First-principles data

r2SCAN on HSE06 geometries run on m-hafnium(IV) oxide, Sr-Si pair (Sr_Hf–Si_Hf), charge -1, spin 1/2, about C1 symmetry, nucleus: Sr with 7 O at 2.27 to 2.61 Å, part of the defect, 4.41 Å from the atom with the most spin (remark: this charge is never the stable one) finished: Voronoi spin population of the atom = 0.005 electrons
DD-PBE0 on HSE06 geometries run on 4H-SiC in P63mc, Be on Si's site next to P on C's site, 4H polytype, charge 0, spin 1/2, on the hexagonal site of Si and the quasi-cubic site of C, about C1 symmetry, nucleus: Si with 4 C at 1.86 to 1.90 Å, 4.56 Å from the atom with the most spin finished: Voronoi spin population of the atom = 0.014 electrons